[DFT-PBEsol] Cu4SnSb (P4/mmm) (remark: doubtful: the cell is unstable against strain in DFT): elastic stiffness c11 = 97.84 GPa, elastic stiffness c12 = 123.4 GPa, elastic stiffness c13 = 76.37 GPa, elastic stiffness c33 = 264.2 GPa, elastic stiffness c44 = 29.37 GPa
[rev-vdW-DF2] Sn₃Si₅ (R3m): calculated band gap = 0.00 eV